Simulation summary

Compound	System	Functional	Remark	Total electron ionization cross section at 50 eV [Å²]	Total electron ionization cross section at 70 eV [Å²]	Total electron ionization cross section at 100 eV [Å²]	Total electron ionization cross section at 200 eV [Å²]	Total electron ionization cross section at 500 eV [Å²]	Total electron ionization cross section at 1000 eV [Å²]
gaseous MnCp(CO)(SMe2)	name: carbonyl(cyclopentadienyl)(dimethyl sulfide)manganese	binary-encounter-Bethe (BEB) theory on G0W0 levels//ωB97X-D3(BJ)	not checked against measurements	28.9	30.7	30.1	24.3	14.6	8.92
gaseous Sn(dmae)2	name: bis(2-dimethylaminoethoxo)tin	binary-encounter-Bethe (BEB) theory on Hartree-Fock orbitals with an ωB97M-V threshold	not checked against measurements	29.6	31.7	31.2	25.0	14.8	9.00
gaseous BMe(NEt2)	name: (diethylamido)(methyl)boron	binary-encounter-Bethe (BEB) theory on G0W0 levels//ωB97X-D3(BJ)	not checked against measurements	18.6	19.5	18.9	14.8	8.60	5.19
gaseous Mo(MeCp)(CO)	name: carbonyl(methylcyclopentadienyl)molybdenum	binary-encounter-Bethe (BEB) theory on G0W0 levels//ωB97X-D3(BJ)	not checked against measurements; a ground state's spin is unsure	25.2	26.2	25.3	19.9	11.6	7.04
gaseous Co(CO)(NO)(SMe2)	name: carbonyl(dimethyl sulfide)(nitrosyl)cobalt	binary-encounter-Bethe (BEB) theory on G0W0 levels//ωB97X-D3(BJ)	not checked against measurements; spin-contaminated	18.6	20.2	20.4	17.3	10.9	6.80
gaseous Co(vtms)(CO)2(NO)	name: dicarbonyl(nitrosyl)(vinyltrimethylsilane)cobalt	binary-encounter-Bethe (BEB) theory on G0W0 levels//ωB97X-D3(BJ)	not checked against measurements; spin-contaminated	28.3	30.7	30.7	25.6	15.7	9.75
gaseous Si(OtBu)3	name: tris(tert-butoxo)silicon	binary-encounter-Bethe (BEB) theory on G0W0 levels//ωB97X-D3(BJ)	not checked against measurements	40.7	43.4	42.4	33.8	19.9	12.1
gaseous Ru(allyl)	name: (allyl)ruthenium	binary-encounter-Bethe (BEB) theory on G0W0 levels//ωB97X-D3(BJ)	not checked against measurements	17.3	17.7	16.9	13.2	7.70	4.65
gaseous SiMe2Et	name: ethyldimethylsilicon	binary-encounter-Bethe (BEB) theory on G0W0 levels//ωB97X-D3(BJ)	not checked against measurements	16.0	16.5	15.7	12.1	6.88	4.12
gaseous FeCl(CO)2	name: dicarbonylchloroiron	binary-encounter-Bethe (BEB) theory on G0W0 levels//ωB97X-D3(BJ)	not checked against measurements; a ground state's spin is unsure	11.9	13.0	13.2	11.3	7.16	4.49
gaseous Se(tBu)2	name: bis(tert-butyl)selenium	binary-encounter-Bethe (BEB) theory on Hartree-Fock orbitals with an ωB97M-V threshold	not checked against measurements	24.4	25.6	24.7	19.2	11.1	6.69
gaseous SiH(NHtBu)2	name: bis(tert-butylamido)hydridosilicon	binary-encounter-Bethe (BEB) theory on G0W0 levels//ωB97X-D3(BJ)	not checked against measurements	31.3	32.8	31.6	24.7	14.3	8.64
gaseous Ti(C5Me5)(OMe)	name: methoxo(pentamethylcyclopentadienyl)titanium	binary-encounter-Bethe (BEB) theory on G0W0 levels//ωB97X-D3(BJ)	not checked against measurements	35.2	37.0	35.9	28.4	16.6	10.1